compound & space group & theory & result \\
\hline
Tl$_2$Zn(H$_2$P$_2$O$_7$)$_2$·2H$_2$O & P-1 & r2SCAN shifted to the HSE06 gap & refractive index at 589 nm (at 34° from a) 1.65; refractive index at 589 nm (at 27° from b) 1.65; refractive index at 589 nm (at 24° from c) 1.68 \\
SnCuLaS$_3$ & P2$_1$/m & r2SCAN shifted to the HSE06 gap & refractive index at 589 nm (at 28° from c) 3.04; refractive index at 589 nm (along b) 3.14; refractive index at 589 nm (at 24° from a) 3.16 \\